Computed values

Q: What does DFT (LDA) give for Bi3P6Sb5Se2 [No. 8]?
A: The average DOS within approximately ±0.4 eV of the Fermi level is 0.354 states/eV per atom.

Task: estimate the hybrid DFT (HSE06) result for the (110) surface of Ti-Cu-Zn compound Ti4CuZn [No. 123] (6.2 Å thick layer) (remark: doubtful: it includes the strain energy of another functional's geometry).
Answer: surface energy σ 2.23 J/m^2

Q: What does hybrid DFT (HSE06) give for AsBa2Ca2P3Sn2 [No. 8]?
A: The calculated energy band gap is 1.14 eV.

Task: estimate the DFT (PBEsol) result for the (001) surface of V-Sn compound VSn [No. 139] (22.3 Å thick layer).
Answer: vacuum work function 4.40 eV

Task: estimate the B1WC result for the Fe-Al compound FeAl3 [No. 136].
Answer: calculated energy band gap 0.87 eV

Q: What does r2SCAN+D3(BJ)-ATM give for CdHg4S3SeTe [No. 21] (remark: doubtful: it includes the strain energy of another functional's geometry)?
A: The ΔH_mix relative to CdHg4Se4Te (I-4m2) and CdHg4S4Te (I-4m2) is 6.797 meV/atom.

Q: What does DFT (PBEsol) give for the neutral H vacancy (VH) in cerium iridium aluminum hydride (CeIrAlH2) [No. 194] (30-atom supercell, referenced to the pure elements)?
A: The E_f is 0.86 eV.

Task: estimate the hybrid DFT (HSE06) result for the (110) surface of Y-Ru-Ga compound Y5Ru4Ga [No. 123] (9.6 Å thick layer) (remark: doubtful).
Answer: average DOS within approximately ±0.2 eV of the Fermi level 0.483 states/eV per atom